DFT results

When trigonal AlB2N3 (space group P3m1) (+1% strain along the [11-20] axis, no transverse cell relaxation) is calculated with GGA-PBEsol, the computed smallest direct gap is 4.037 eV. When Ga4PAs2Sb (space group I-4) (-3% uniaxial strain along [110], other dimensions held) is calculated with HSE06, the computed smallest direct gap is 1.117 eV, the energy relative to the unstrained cell is 9.640 meV/atom and the uniaxial stress, positive in tension is -4.470 GPa. We ran AM05 on rhombohedral ordered Ga0.75Al0.25P (space group R3m) (-2.4% strain along the [0001] axis, no transverse cell relaxation) and found that its computed smallest direct gap is 1.522 eV. When 2H-silicon carbide (space group P63mc) ((11-20) biaxial strain, ε_∥ = +1.5%, ε_⊥ = 0) is calculated with DD-r2SCANH, the computed smallest direct gap is 5.344 eV. Measurements on unstrained SiC (cubic, F-43m) find a smallest direct gap of 6.0 eV (300 K). When dreyerite (bismuth vanadate) (+1.6% strain along the [100] axis, no transverse cell relaxation) is calculated with GGA-PBEsol, the computed smallest direct gap is 2.627 eV. When tetragonal Sr2F2ClBr (space group P4mm) (lattice parameters set to Ba2F2ClBr values) is calculated with AM05, the computed smallest direct gap is 4.729 eV. We ran HSE06 on monoclinic In3GaP3Sb (space group Pm) and found that its computed smallest direct gap is 0.174 eV. When tetragonal SrLa2Se2F4 (space group I4/mmm) (lattice parameters set to SrLa2S2F4 values) is calculated with HSE06, the computed smallest direct gap is 2.095 eV. When orthorhombic InAlPAs (space group Pmm2) (-1.5% [001] uniaxial strain) is calculated with evGW0@r2SCAN, the computed smallest direct gap is 1.751 eV. We ran r2SCAN50 on monoclinic silver metaphosphate (space group C2/m) and found that its computed smallest direct gap is 5.584 eV. We ran LAK on Cs2SrCdBi2 (space group P-4m2) and found that its computed smallest direct gap is 0.429 eV. When rhombohedral ordered Hf0.25Zr0.75Cl2 (space group R3m) is calculated with DD-PBE0, the computed smallest direct gap is 1.490 eV. We ran r²SCAN on MgCd4SeTe4 (space group R3m) and found that its computed smallest direct gap is 0.985 eV. We ran evGW0@r2SCAN on monoclinic Cu2CdSiSTe2Se (space group Cm) and found that its computed smallest direct gap is 0.999 eV. When orthorhombic CsH2I (space group Pmmn) ((001) plane strained biaxially by +0.8%) is calculated with evGW@r2SCAN (remark: doubtful: the differences between the cells may be largely numerical noise or rounding), the computed smallest direct gap is 8.057 eV. When orthorhombic Fr2CuAgTiSe4 (space group C222) (lattice parameters set to Fr2CuAgTiTe4 values) is calculated with TM, the computed smallest direct gap is 1.748 eV.